Calculated properties

We ran vdW-DF-cx on a neutral Br vacancy (4-fold site) in KBr3 in R-3m (32-atom simulation cell) and found that its total magnetic moment per cell is 1.005 μB and its largest atomic spin magnetic moment is 0.338 μB.

When Li4Tl2Al2Se3S5 in P1 is calculated with DFT (PBEsol), the volume is 22.7 A^3/atom.

When Ti8PbSi3N4 in R-3m is calculated with HISS, the mean density of states in a window of roughly ±0.4 eV centred on EF is 0.491 states/eV per atom.

We ran DFT (PBEsol) on a neutral Ba-on-La antisite in BaLaTe2 in P4/mmm (32-atom cell, from the pure elements) and found that its ΔEf is -0.61 eV.

We ran r2SCAN+rVV10+SOC on the (010) face of Ta3Al in Cmcm (film thickness 9.5 Å) and found that its mean density of states in a window of roughly ±0.2 eV centred on EF is 0.819 states/eV per atom.

We ran vdW-DF on stannite Cu2HgSiTe4 in I-42m and found that its calculated electronic gap between occupied and empty levels is 0.000 eV.

We ran r2SCAN meta-GGA on Be3Cd12As2Se13 in I-4 (distant pair) (remark: doubtful: the moment doesn't fit the electron count, so bands are partly filled on this k-mesh) and found that its total magnetic moment per cell is 1.852 μB and its largest atomic spin magnetic moment is 0.283 μB.

We ran HSE06 hybrid DFT on Sc2Fe2CSn2 in C2/m and found that its mean density of states in a window of roughly ±0.2 eV centred on EF is 0.254 states/eV per atom, its spin polarization P close to the Fermi level is -14.02 % and its largest atomic spin magnetic moment is 2.956 μB.

We ran optB88-vdW on Hf incorporated on the Sr sublattice in Sr2CaInN in P4/mmm (substitution level 1/12) and found that its mean density of states in a window of roughly ±0.4 eV centred on EF is 0.731 states/eV per atom.

We ran r2SCAN+D3(BJ)-ATM on K incorporated on the Zr sublattice in orthorhombic perovskite CaZrO3 (substitution level 1/8) (remark: doubtful: it includes the strain energy of another functional's geometry) and found that its substitution energy is 13.73 eV.

When TaCo2B4 in Immm is calculated with r2SCAN+rVV10, the volume is 8.3 A^3/atom.

We ran HSE06 hybrid DFT on Zr5Ta3C4 in Cm and found that its calculated energy band gap is 0.00 eV.

We ran DFT (PBEsol) on the (110) face of Al4Si in I4/m (film thickness 13.2 Å) and found that its surface energy is 1.14 J/m².

We ran TASK on an atomically thin sheet of Al2Se5 in C2/m (number of layers: 1) and found that its effective mass of electrons is 0.34 m_0.

We ran r2SCAN meta-GGA on neutral B in an interstitial position in Zr6CoAs2 in P31m (27-atom simulation cell) and found that its max. displacement of host atoms is 0.783 Å.

When an atomically thin sheet of InGaSe2 in P3m1 (number of layers: 2) is calculated with DFT-LDA, the electron affinity χ is 4.95 eV.